formula & space group & functional & theoretical band gap [eV] \\
\hline
C$_{9}$H$_{4}$OF$_{4}$ & P1 & HSE06 & 4.38 \\
KAcZn$_{2}$H$_{8}$ & P-3 & HSE06 & 4.17 \\